DFT results

| crystal | symmetry | system | functional | remark | ionization energy [eV] |
|---|---|---|---|---|---|
| TiSn2S3Se3 | R3, #146 | ultrathin sheet, 1 ML | HSE06 | doubtful | 6.6 |